BiNbLi2O6 (R3) was studied in DFT-PBE, where its lattice constant a equals 5.404 Å, its lattice constant c equals 14.59 Å, its density equals 5.558 g/cm³, its mean distance to the nearest neighbour equals 2.031 Å, its shortest distance from Li to its first shell of neighbours equals 2.127 Å and its longest distance from Li to its first shell of neighbours equals 2.276 Å.